| crystal | method | remark | top zone-centre optical mode [1/cm] |
|---|---|---|---|
| CsCl-type AlPd | DFT (PBEsol) | without LO-TO splitting | 239 |